First-principles data

CSi9Sn2 [P3m1], Si_i× defect, 36-atom simulation cell, with respect to the elemental phases by DFT-PBEsol → E_f 1.8 eV
InPd4Sr2Zn3 [P-4m2], V_Sr× defect, 30-atom simulation cell by DFT-HSE06 → near-Fermi-level density of states (DOS, window half-width ≈ 0.4 eV) 0.302 states/eV per atom